Simulation summary

2H delafossite GaCuO2, +1.5% biaxial strain parallel to (0001) / PET-MAD-S 1.6 (machine-learned potential) / E_strain 4.444 meV/atom / avg. in-plane stress (+ = tension) 4.231 GPa